First-principles data

(110)-oriented TiTaFeCo surface (space group F-43m), slab thickness = 6.3 Å
functional: DFT-r2SCAN
remark: doubtful
near-Fermi-level density of states (DOS, window half-width ≈ 0.2 eV): 0.731 states/eV per atom
spin polarization around the Fermi energy: -12.56 %
largest on-site spin moment: 1.692 μB